Simulation summary

Compound	Symmetry	System	Method	Result	measured
CdCoF4	Cmmm, #65	spins alternating (010) planes	DFT-PBEsol	ρ 5.153 g/cm³; average nearest-neighbor distance ⟨d_NN⟩ 2.050 Å	-
Mn3CoNi4	Cmmm, #65	-	DFT-PBE	ρ 7.973 g/cm³; average nearest-neighbor distance ⟨d_NN⟩ 2.509 Å; lattice parameter a 5.296 Å; b lattice parameter 13.55 Å; length of lattice vector c 2.661 Å; mean distance between the cobalt site and the 12 closest atoms 2.548 Å	-
cobalt monosilicide	Fm-3m, #225	-	DFT-PBEsol	ρ 5.850 g/cm³; average nearest-neighbor distance ⟨d_NN⟩ 2.311 Å; lattice parameter a 4.623 Å; minimum distance from Co to any other atom 2.311 Å	CoSi (P213): density 6.582 g/cm³ (X-ray)
RuMo	P3m1, #156	-	DFT-PBE	ρ 11.02 g/cm³; average nearest-neighbor distance ⟨d_NN⟩ 2.690 Å; lattice parameter a 2.766 Å; length of lattice vector c 13.44 Å; mean distance between the molybdenum site and the 12 closest atoms 2.779 Å	-
Fe2RhCoAl4	P4/mmm, #123	-	DFT-PBE	ρ 6.478 g/cm³; average nearest-neighbor distance ⟨d_NN⟩ 2.490 Å; lattice parameter a 5.829 Å; length of lattice vector c 2.878 Å; mean distance between the iron site and the 8 closest atoms 2.514 Å	-
Pd3Au2CuSn2	Pmm2, #25	-	DFT-PBEsol	ρ 12.95 g/cm³; average nearest-neighbor distance ⟨d_NN⟩ 2.792 Å; lattice parameter a 4.578 Å; b lattice parameter 5.839 Å; length of lattice vector c 4.864 Å; mean distance between the gold site and the 12 closest atoms 2.846 Å	-
In5N2Sb3	R3m, #160	-	DFT-PBEsol	ρ 6.221 g/cm³; average nearest-neighbor distance ⟨d_NN⟩ 2.458 Å; lattice parameter a 4.104 Å; length of lattice vector c 53.11 Å; mean distance between the nitrogen site and the 4 closest atoms 2.344 Å	-
VMo2CrN4	P-6m2, #187	-	DFT-PBEsol	ρ 8.142 g/cm³; average nearest-neighbor distance ⟨d_NN⟩ 2.060 Å; lattice parameter a 2.753 Å; length of lattice vector c 10.90 Å; mean distance between the vanadium site and the 6 closest atoms 2.041 Å	-